amorphous InGaZnO4 of low density (4.75 g/cm³), O atom (bonded to 2 Ga and 1 Zn; 2.84 Å from the defect) at an O vacancy holding one H (charge -1; as H on metal; the missing O was bonded to 2 In and 1 Ga; nearest metals Ga at 1.9 Å, In at 2.0 Å, In at 3.1 Å, Zn at 3.1 Å and In at 3.8 Å) | DFT (r2SCAN) (remark: such values missed their lab check; a learned potential made the glass; it may ionize in a larger cell; metals trap two of the electrons, and in HSE06 such forms are almost never as stable as charge +1) | ¹⁷O C_Q 5.12 MHz | ηQ 0.53